Simulation summary

[r2SCAN+rVV10 with HSE06 band edges] barium fluoride (111) (Fm3̄m)/CsCuO(010) (Cmcm) junction, lattice match 3: valence band offset of the film with respect to the substrate = -4.93 eV, conduction band offset of the film with respect to the substrate = 1.72 eV
[r2SCAN+rVV10 with HSE06 band edges] lithium fluoride (100) (Fm3̄m)/praseodymium oxyiodide (001) (P4/nmm) junction, lattice match 2 (remark: 4f levels left out): valence band offset of the film with respect to the substrate = -2.84 eV, conduction band offset of the film with respect to the substrate = 4.69 eV
[r2SCAN+rVV10 with HSE06 band edges] zinc telluride (110) (F4̄3m)/gallium nitride (110) (F4̄3m) junction: valence band offset of the film with respect to the substrate = 1.34 eV, conduction band offset of the film with respect to the substrate = 0.374 eV
[r2SCAN+rVV10 with HSE06 band edges] strontium chloride (110) (Fm3̄m)/ScAlN₂(110) (Pmc2₁) [wurtzite (10-10)] junction: valence band offset of the film with respect to the substrate = -2.02 eV, conduction band offset of the film with respect to the substrate = 0.415 eV
[r2SCAN+rVV10 with HSE06 band edges] gallium nitride (101̄0) (P6₃mc)/gadolinium vanadate (110) (I4₁/amd) junction (remark: 4f levels left out): valence band offset of the film with respect to the substrate = 1.41 eV, conduction band offset of the film with respect to the substrate = 0.154 eV
[r2SCAN+rVV10 with HSE06 band edges] aluminum fluoride (101̄1) (R3̄c)/silica(101) (I4̄2d) junction, lattice match 3: valence band offset of the film with respect to the substrate = -2.28 eV, conduction band offset of the film with respect to the substrate = 0.642 eV
[r2SCAN+rVV10 with HSE06 band edges] gold(I) iodide (001) (P4₂/ncm)/lead zirconate (001) (Pbam) junction: valence band offset of the film with respect to the substrate = 0.591 eV, conduction band offset of the film with respect to the substrate = -0.841 eV
[r2SCAN+rVV10 with HSE06 band edges] zinc germanium nitride (100) (Pna2₁)/AlInN₂(010) (Pmc2₁) [wurtzite (10-10)] junction: valence band offset of the film with respect to the substrate = -0.00672 eV, conduction band offset of the film with respect to the substrate = 0.743 eV
[r2SCAN+rVV10 with HSE06 band edges] yttrium oxyfluoride (011̄2) (R3̄m)/aluminum carbide (0001) (R3̄m) junction, lattice match 2: valence band offset of the film with respect to the substrate = -3.61 eV, conduction band offset of the film with respect to the substrate = 0.903 eV
[r2SCAN+rVV10 with HSE06 band edges] thulium oxyiodide (001) (P4/nmm)/tungsten diselenide (0001) (P6₃/mmc) junction (remark: 4f levels left out): valence band offset of the film with respect to the substrate = -1.64 eV, conduction band offset of the film with respect to the substrate = 0.958 eV
[r2SCAN+rVV10 with HSE06 band edges] titanium dioxide (100) (P4₂/mnm)/Ga₄GeO₈(001) (C2/m) junction: valence band offset of the film with respect to the substrate = 0.231 eV, conduction band offset of the film with respect to the substrate = -0.642 eV
[r2SCAN+rVV10 with HSE06 band edges] F-43m GaP(100) on I41/a SrWO4(001): valence band offset of the film with respect to the substrate = 4.15 eV, conduction band offset of the film with respect to the substrate = 0.417 eV
[r2SCAN+rVV10 with HSE06 band edges] sodium fluoride (100) (Fm3̄m)/yttrium fluoride (010) (Pnma) junction: valence band offset of the film with respect to the substrate = 0.819 eV, conduction band offset of the film with respect to the substrate = -0.659 eV
[r2SCAN+rVV10 with HSE06 band edges] I41/a SrMoO4(001) on P4/nmm WO3(001): valence band offset of the film with respect to the substrate = -0.224 eV, conduction band offset of the film with respect to the substrate = 3.29 eV
[r2SCAN+rVV10 with HSE06 band edges] potassium chloride (100) (Fm3̄m)/LuNiSb(100) (F4̄3m) junction: valence band offset of the film with respect to the substrate = -5.95 eV, conduction band offset of the film with respect to the substrate = 0.304 eV
[r2SCAN+rVV10 with HSE06 band edges] potassium cuprate(III) (010) (Cmcm)/GST(0001) (P3̄m1) junction: valence band offset of the film with respect to the substrate = -0.779 eV, conduction band offset of the film with respect to the substrate = 1.83 eV